DFT results

| formula | case | functional | remark | thermochemical threshold energy at 0 K [eV] |
|---|---|---|---|---|
| the gas-phase dissociative electron attachment e⁻ + ZrMeF → ZrF + CH3⁻ | - | r2SCAN-D4//ωB97X-D3(BJ) | not checked against measurements; a ground state's spin is unsure | 3.10 |
| gas-phase electron-impact dissociative ionization e + SiF(NCO) → SiF⁺ + NCO + 2e | - | r2SCAN-D4//ωB97X-D3(BJ) | not checked against measurements | 12.40 |
| CH3CF2CF2⁺ + F + 2e⁻ channel in electron ionization of gaseous CF3CF2CH3 | parent molecule: 1,1,1,2,2-pentafluoropropane | ωB97M-V//ωB97X-D3(BJ) | - | 13.86 |
| dissociative electron attachment to gas-phase SiH2ClBr yielding Br⁻ and SiH2Cl | - | ωB97M-V//ωB97X-D3(BJ) | not checked against measurements | 0.73 |